First-principles data

Formula, Space group, Theory, Result
molybdenum aluminum silicide MoAlSi, P3212, r2SCAN meta-GGA, L* value 71; color coordinate a* 1; CIELAB b* -1; chroma C* 1
NaPH2, C2/c, r2SCAN meta-GGA, effective hole mass mh parallel to [10−1] 0.50 m_0; hole effective mass along the b axis 1.9 m_0; effective mass of holes in a direction inclined at 2° to [101] 2.2 m_0